{"formula": "Pd3AgZn", "sg": "C2/m", "xc": "N12", "remark": "doubtful: it includes the strain energy of another functional's geometry", "formation energy [eV per atom]": -0.3}
{"formula": "Ga8N5P3", "sg": "P3m1", "case": "C_N (site 1 of 5), 1 in every 15 substituted", "xc": "r²SCAN", "substitution energy [eV]": 1.7}
{"formula": "ScCo4Au", "sg": "F-43m", "case": "Au_Co⁰, 24 atoms/cell", "xc": "r²SCAN", "density of states within about 0.4 eV of the Fermi level [states/eV per atom]": 0.900, "spin polarisation near the Fermi level [%]": -61.13, "net spin moment of the cell [μB]": 23.21, "largest spin moment on one atom [μB]": 1.772}
{"formula": "Ti3B3N", "sg": "Cmcm", "xc": "GGA-PBEsol", "elastic Debye temperature [K]": 981.7}